Computed values

Crystal & Case & Theory & Remark & log10 of the gas-surface reaction rate in s⁻¹ per free site at a reactant gas pressure of 1 Torr and 400 °C & log10 of the gas-surface reaction rate in s⁻¹ per free site at a reactant gas pressure of 1 Torr and 600 °C & log10 of the gas-surface reaction rate in s⁻¹ per free site at a reactant gas pressure of 1 Torr and 800 °C & log10 of the gas-surface reaction rate in s⁻¹ per free site at a reactant gas pressure of 1 Torr and 1000 °C & Base-10 logarithm of the rate constant (s⁻¹) at 400 °C, with the adsorbed state as the initial state & Base-10 logarithm of the rate constant (s⁻¹) at 600 °C, with the adsorbed state as the initial state \\
\hline
H-covered Si(001)-(2×1) with rebonded SB step edges, apart from the reacting sites & reaction SiHCl3(g) → SiHCl2* + Cl* (dissociative adsorption) at two neighbouring rebonded atoms at a step's foot (bare Si and bare Si), surface cell area 4.73 nm² & transition-state theory on HSE06-D3(BJ)//r²SCAN+rVV10 & r2SCAN+rVV10 missed its lab check on barriers; a barrierless path may exist; a lower path may exist & 3.2 & 3.0 & 2.9 & 2.9 & 10.1 & 10.7 \\